[HSE06 ΔSCF on r²SCAN+rVV10 geometries] hydroxylated monoclinic ZrO₂(1̄11) surface (4.5 bridging OH/nm²), surface Zr atom (bonded to 6 O, and to N of the adsorbate; 1.3 Å below the adsorbate-free surface's top heavy atom) beside intact adsorbed SiMe2(NMe2)2, 0.75 nm⁻² coverage (remark: its lab check passed, but had no case like this; its calibration, in a metal, may not carry over; a bond of the surface opens; less sure for a transition metal in a compound): core-level Zr 3d5/2 binding energy (from the vacuum level of the adsorbate-free surface, calibrated to one measured line) = 186.36 eV
[PBEsol ΔSCF on r²SCAN+rVV10 geometries] (101) face of alpha-cristobalite SiO₂ carrying 4.9 hydroxyls per square nanometre as single silanols, Zr atom (in C4H13N2Zr; bonded to H and 2 N, and to 2 O of the surface) of the adsorbed product of the step O-Zr(NMe2)3* → O-ZrH(NMe2)2* + MeN=CH2 (earlier: Zr(NMe2)4 binds at O-H and loses NMe2 as HNMe2), 0.61 nm⁻² coverage (remark: its lab check passed, but had no case like this; its calibration, in a metal, may not carry over; the product may have lower forms; less sure for a transition metal in a compound): core-level Zr 3d5/2 binding energy (from the vacuum level of the adsorbate-free surface, calibrated to one measured line) = 185.84 eV